Compound; Space group; Method; Result
Fr2(NO2)(NO3); Ima2; r2SCAN shifted to the HSE06 gap; "index of refraction along a at a wavelength of 589 nm 1.63; refractive index n along [010] at λ = 589 nm 1.70; index of refraction along c at a wavelength of 589 nm 1.58"
VCl₃·6H₂O; P2₁/c; r2SCAN+U+rVV10 shifted to the HSE06 gap; "n at 589 nm along the indicatrix axis 35° from the crystallographic c axis 1.59; refractive index n along [010] at λ = 589 nm 1.60; index of refraction at 589 nm along a principal axis tilted 42° from a 1.67"
La3OsO7; Cmcm; r2SCAN shifted to the HSE06 gap; "index of refraction along a at a wavelength of 589 nm 2.30; refractive index n along [010] at λ = 589 nm 2.27; index of refraction along c at a wavelength of 589 nm 2.53"
Na4ZnPd3O8; C2/m; r2SCAN shifted to the HSE06 gap; "n at 589 nm along the indicatrix axis 21° from the crystallographic c axis 2.37; refractive index n along [010] at λ = 589 nm 2.70; index of refraction at 589 nm along a principal axis tilted 53° from a 3.39"
IrSnSr₂O₆; P2₁/c; r2SCAN shifted to the HSE06 gap; "n at 589 nm along the indicatrix axis 16° from the crystallographic c axis 0.76; refractive index n along [010] at λ = 589 nm 1.28; index of refraction at 589 nm along a principal axis tilted 52° from a 3.08"
C₁₀H₁₂F₆NO₂P; P1̄; r2SCAN+rVV10 shifted to the HSE06 gap; "n (λ = 589 nm, E at 46° to b) 1.46; index of refraction at 589 nm along a principal axis tilted 33° from a 1.87; refractive index at 589 nm for light polarized in a second direction, also 46° from b 1.95"
HgK₂GeCl₆; R3; r2SCAN+rVV10 shifted to the HSE06 gap; "ordinary index no at 589 nm (E ⊥ c) 2.39; index of refraction along c at a wavelength of 589 nm 2.35"
MoInTl₂F₆; Pmmn; r2SCAN+U shifted to the HSE06 gap; "index of refraction along a at a wavelength of 589 nm 2.06; refractive index n along [010] at λ = 589 nm 2.01; index of refraction along c at a wavelength of 589 nm 1.91"